Calculated properties

Q: What does r2SCAN+rVV10 give for Zn4MgTe5 (P3m1, trigonal)?
A: The mean on site force constant (Mg) is 95 N/m, the mean on site force constant (Zn) is 85 N/m and the mean on site force constant (Te) is 116 N/m.